Calculated properties

Task: estimate the r²SCAN result for Gd2CN2O2 (P-3m1) (+1.5% biaxial strain in the (0001) plane, other dimensions held).
Answer: directional harmonic mean hole mass ⟨1/mh*⟩⁻¹ 2.917 m_0, largest local spin magnetic moment μ_spin 6.924 Bohr magnetons, elastic strain energy 5.327 meV atom⁻¹ and half-trace of the in-plane stress tensor (compression negative) 3.774 GPa